Calculated properties

Within HSE06-D3(BJ)//r2SCAN+rVV10, the reaction SiH3Cl(g) → SiH2Cl* + H* (dissociative adsorption) at the two atoms of one dimer (bare Ge and bare Ge) on otherwise chlorine-terminated Ge(001) 2x1 surface (2.56 nm² surface cell) (remark: not checked against measurements) is found to have a precursor-state adsorption energy before reaction (negative = bound) of -0.71 eV and an E(product) − E(separated reactants) of -1.89 eV.

The reaction Ga-O-H* + SiH3(NiPr2) → Ga-O-SiH3* + HNiPr2 (next cycle's ligand exchange; following O-H* + GaMe3 → O-GaMe2* + CH4 and then O-GaMe2* + H2O → O-GaMe(OH)* + CH4 and then O-GaMe(OH)* + H2O → O-Ga(OH)2* + CH4; the grafted Ga is bonded to one O and one OH of the surface) on α-cristobalite SiO2(101) surface with 4.9 single silanol groups/nm² (1.63 nm² supercell) was studied in r2SCAN+rVV10 (remark: not checked against measurements; the reference surface relaxed to a lower form; the starting fragment isn't quite the equation's), where its energy of adsorption of the unreacted species (exothermic taken as negative) equals -0.98 eV, its net energy change from isolated reactants to isolated products equals -0.62 eV, its energy of reaction with all products still adsorbed, relative to the isolated reactants equals -1.00 eV and its energy cost of releasing the product molecule from the surface into the gas phase equals 0.38 eV.